Computed values

formula	system	method	electron work function [eV]
Fe$_2$Pt intermetallic	(001) film, thickness ≈ 11 Å, Co substituted for the outermost Fe	DFT-PBEsol	5.0